DFT results

r²SCAN predicts that AlO8Sr4Ta (Cmmm) (temp. 600 K) has a median free path (heat carriers) of 15 nm, a median speed (heat carriers) of 3.2 km/s and a median lifetime (heat carriers) of 4.7 ps. r²SCAN+rVV10 predicts that ordered BaSe0.2S0.8 (Immm) (temp. 600 K) has a cubic forces at classical thermal displacements percent of harmonic of 27, a four phonon percent of heat carrying phonons scattering of 13 and a tunnelling percent of conductivity of 10.